{"formula": "cadmium iron oxide (CdFe2O4)", "sg": "I41/amd", "case": "biaxial ε∥ = +2%, (001) plane", "xc": "PBEsol+U", "highest spin magnetic moment among all atomic sites [μ_B]": 3.944}